When the reaction Mo(NtBu)2(NMe2)2 → Mo(NtBu)2(NMe2)* + NMe2* (Mo(NtBu)2(NMe2)2 = bis(tert-butylimido)bis(dimethylamido)molybdenum) at a full inhibitor layer of 3-hexyne (bound by hexyne → C6H9* + ½ H2; 3.4 per nm²), less one molecule per cell, on bare W(110) (1.48 nm² cell) is calculated with r2SCAN+rVV10 (remark: the inhibitors move aside, over an unknown barrier), the reacting Mo-N distance at the transition state is 2.98 Å and the reacting N-W distance at the transition state is 3.35 Å.